{"compound": "Nb2Ru3Ag", "space_group": "R-3m, #166", "system": "with the lattice vectors of Nb2Co3Ag", "method": "MS2", "DOS within ~0.2 eV of EF [states/eV per atom]": 1.480}
{"compound": "orthorhombic GeSe", "system": "uniaxial [001] strain of -0.75%", "method": "DFT (LDA)", "remark": "doubtful: it relaxed to a cell whose proportions differ from the given one's by over 8%", "computed E_gap [eV]": 0.17, "measured": "unstrained GeSe (orthorhombic, Pnma): band gap 1.16 eV"}
{"compound": "Sc2InGaO6", "space_group": "P-3m1, #164", "method": "DFT-r2SCAN", "me* [m0]": 0.31}
{"compound": "ZrTi3Si2Ge2", "space_group": "Pm, #6", "method": "PET-OMat-S (machine-learned potential)", "remark": "without LO-TO splitting", "highest optical phonon frequency at Γ [1/cm]": 380}
{"compound": "GaAlSb2", "space_group": "P-4m2, #115", "system": "with the lattice vectors of GaAlBi2", "method": "PET-MAD-S 1.6 (machine-learned potential)", "GH [GPa]": 25.69, "Young's modulus (Voigt–Reuss–Hill average) [GPa]": 61.14, "elastic stiffness coefficient c11 [GPa]": 71.40, "elastic stiffness coefficient c12 [GPa]": 6.95, "elastic stiffness coefficient c13 [GPa]": 20.42, "elastic stiffness coefficient c33 [GPa]": 57.42}
{"compound": "InAlP2", "space_group": "P3m1", "method": "revTPSS", "V/N [Å³ per atom]": 23.1}
{"compound": "LuTlSe2", "space_group": "R-3m", "system": "on the lattice of ScTlSe2", "method": "DFT-PBEsol", "⟨dNN⟩ [Å]": 2.853, "mean distance between the lutetium site and the 6 closest atoms [Å]": 2.753}
{"compound": "CuCoNi2", "space_group": "R-3m", "method": "PET-OMat-S (machine-learned potential)", "V/N [Å³ per atom]": 11.0}